Formula  Symmetry  Case  Functional  Result  observed
Cd3P2  #224  -  PET-OMat-S (machine-learned potential)  ΔE_f 0.12 eV/atom  Cd3P2 (P42/nmc): formation enthalpy = -100.9 kJ/mol (298 K)
MgCdZn2O4  #8  -3% uniaxial strain along [010]  PW91  V/N 13.3 Å3/atom  -